First-principles data

formula & symmetry & case & method & result \\
\hline
Na3Ga3Te2O12 & Ia-3d & - & r2SCAN meta-GGA & density ρ 5.09 g cm⁻³; energy relative to competing phases -34 meV per atom; energy of cohesion 4.27 eV/atom \\
rhombohedral HoIr3Ge7 & R-3c & (10-10) facet & r2SCAN+rVV10 & γ_surf 1.52 J m-2 \\